Simulation summary

| crystal | space group | case | theory | remark | mean in-plane stress (negative in compression) [GPa] |
|---|---|---|---|---|---|
| InCu7O4 | C2/m | -3% (100) biaxial strain, out-of-plane dimension fixed | DFT-PBEsol | - | -6.803 |
| emplectite (CuBiS2) | - | biaxially strained by +1.2% in the (001) plane | DFT-PBE | doubtful | 0.638 |
| NiCuAl | I4mm | biaxially strained by +2% in the (100) plane | DFT-PBEsol | doubtful | 1.320 |
| Ge3Si3N8 | P3 | +3% biaxial strain in the (11-20) plane | DFT-PBEsol | - | 11.09 |
| BaCuPbO4 | I4mm | biaxially strained by +1.5% in the (100) plane | DFT-PBEsol | doubtful | 2.301 |
| BaPbHf2O6 | P4/mmm | biaxially strained by +1.6% in the (001) plane | DFT-PBEsol | - | 5.790 |
| cadmium monoantimonide | Pbca | biaxially strained by -3% in the (010) plane | DFT-PBE | - | -1.803 |
| CoNi2Cu | P2/m | -2.4% biaxial strain in the (010) plane | DFT-PBEsol | doubtful | -10.87 |
| Bi2RuFeO6 | R3 | biaxially strained by +3% in the (0001) plane | MACE-MPA-0 (machine-learned potential) | - | 4.252 |
| TiNb2TaO8 | Pm | biaxially strained by +1.2% in the (010) plane | DFT-PBE | - | 3.782 |
| In3GaAl2Sb6 | P-4m2 | +2% biaxial strain in the (001) plane | DFT-PBEsol | - | 1.278 |
| HfSiSe | P4/nmm | +2% biaxial strain in the (001) plane | DFT-PBE | - | 4.235 |